Simulation summary

Q: What does DFT (PBEsol) give for a (110)-oriented Ga₄RhNi₃ surface [P4/mmm, No. 123] (no spin)?
A: The E_vac − E_F is 4.84 eV.

Task: estimate the DFT (PBEsol) result for the (21-30) surface of La2In [P63/mmc].
Answer: E_vac − E_F 3.19 eV

Q: What does r2SCAN meta-GGA give for a (122)-oriented Co₂FeB surface [Pnma, No. 62]?
A: The E_vac − E_F is 4.68 eV.

Task: estimate the r2SCAN meta-GGA result for a (015)-oriented Mn₂WB₄ surface [Immm, No. 71].
Answer: E_vac − E_F 4.54 eV

Experiment gives the (331) surface of Pt (Fm-3m) a work function of 5.12 eV (single crystal, (331) face, field emission).
Task: estimate the r2SCAN meta-GGA result for a (331)-oriented Pt surface.
Answer: E_vac − E_F 5.41 eV

Task: estimate the r2SCAN+rVV10 result for a (20-5)-oriented HgCu₃Te₂ surface [C2/m, No. 12].
Answer: E_vac − E_F 4.99 eV

Task: estimate the r2SCAN meta-GGA result for a (001)-oriented IrSr₂O₄ surface [I4/mmm, No. 139].
Answer: E_vac − E_F 2.56 eV

Task: estimate the r2SCAN meta-GGA result for a (0001)-oriented Au₂Pt₃ surface [R-3m, No. 166].
Answer: E_vac − E_F 5.33 eV

Q: What does r2SCAN meta-GGA give for a (110)-oriented Rh₆Tb₂Si surface [Fm-3m, No. 225]?
A: The E_vac − E_F is 4.03 eV.

Q: What does r2SCAN meta-GGA give for a (001)-oriented Y₅SiS₄ surface [I4/m, No. 87]?
A: The E_vac − E_F is 2.56 eV.

Task: estimate the r2SCAN meta-GGA result for a (11-28)-oriented MoCdN₂ surface [P6₃/mmc, No. 194].
Answer: E_vac − E_F 4.42 eV

Task: estimate the r2SCAN meta-GGA result for a (114)-oriented IrNiScSi₃ surface [I4/mmm, No. 139] (no spin).
Answer: E_vac − E_F 4.50 eV

Q: What does r2SCAN meta-GGA give for a (110)-oriented Pd₅B surface [C2/m, No. 12]?
A: The E_vac − E_F is 4.58 eV.

Task: estimate the r2SCAN meta-GGA result for the (001) surface of K2AgAu [Cmcm].
Answer: E_vac − E_F 2.44 eV

Q: What does r2SCAN meta-GGA give for a (11-20)-oriented RuTa₄ surface [R-3m, No. 166]?
A: The E_vac − E_F is 4.66 eV.

Task: estimate the r2SCAN meta-GGA result for a (10-11)-oriented MgY₂S₃ surface [P-3m1, No. 164].
Answer: E_vac − E_F 3.25 eV

Task: estimate the DFT (PBEsol) result for a (010)-oriented CrYB₄ surface [Pbam, No. 55].
Answer: E_vac − E_F 4.26 eV

Task: estimate the r2SCAN meta-GGA result for the (14-50) surface of Ag6Cd [R-3].
Answer: E_vac − E_F 4.32 eV

Task: estimate the r2SCAN meta-GGA result for a (111)-oriented B2 InPd surface.
Answer: E_vac − E_F 4.43 eV

Task: estimate the r2SCAN meta-GGA result for a (010)-oriented InCu₃ surface [Pmmn, No. 59].
Answer: E_vac − E_F 4.36 eV

Task: estimate the r2SCAN meta-GGA result for a (114)-oriented W₃Ti surface [Immm, No. 71].
Answer: E_vac − E_F 4.28 eV

Q: What does r2SCAN+D4 give for the (11-20) surface of CdAs2 [P-3m1]?
A: The E_vac − E_F is 4.27 eV.

Q: What does r2SCAN meta-GGA give for the (10-12) surface of Nb4AlC3 [P63/mmc]?
A: The E_vac − E_F is 3.53 eV.

Q: What does r2SCAN meta-GGA give for a (001)-oriented Ni₃Ti₂P₃ surface [Pnma, No. 62] (no spin)?
A: The E_vac − E_F is 4.59 eV.

Task: estimate the r2SCAN meta-GGA result for the (112) surface of Hf5O2 [C2/c].
Answer: E_vac − E_F 3.80 eV

Task: estimate the r2SCAN meta-GGA result for the (100) surface of CaCuGe2 [Cmcm].
Answer: E_vac − E_F 3.71 eV

Q: What does r2SCAN meta-GGA give for a (10-11)-oriented InHf₂N surface [P6₃/mmc, No. 194]?
A: The E_vac − E_F is 3.87 eV.

Task: estimate the r2SCAN meta-GGA result for the (114) surface of Mg3Zn2Ga3 [Cmcm].
Answer: E_vac − E_F 4.08 eV

Task: estimate the r2SCAN+rVV10 result for a (101)-oriented Sn₂CuLi₂ surface [I4₁/amd, No. 141].
Answer: E_vac − E_F 3.82 eV

Q: What does r2SCAN meta-GGA give for a (10-13)-oriented MoHfN₂ surface [P6₃/mmc, No. 194]?
A: The E_vac − E_F is 3.54 eV.

Task: estimate the r2SCAN meta-GGA result for a (210)-oriented B2 ZnMn surface.
Answer: E_vac − E_F 4.20 eV

Q: What does r2SCAN+rVV10 give for the (001) surface of Ni6SbTe2 [I-4m2] (no spin)?
A: The E_vac − E_F is 4.30 eV.